DFT results

1. Na2Si5O11 (Cmc21): r²SCAN ΔEf -2.87 eV/atom
2. half-Heusler ZrIrSb: r²SCAN ΔEf -1.11 eV/atom
3. Mg5VO6 (C2/m): r2SCAN+U ΔEf -2.88 eV/atom
4. TaW2MoTcO15 (P-1): r²SCAN ΔEf -2.19 eV/atom
5. TaNbO5 (C2): r²SCAN ΔEf -2.99 eV/atom
6. Sc5Zr3N8 (R-3m): r²SCAN ΔEf -2.13 eV/atom
7. Rb6Cu3MnTa2Se4S8 (Fddd): r²SCAN ΔEf -1.12 eV/atom
8. BiTa3O9 (P21/m): r2SCANh ΔEf -2.78 eV/atom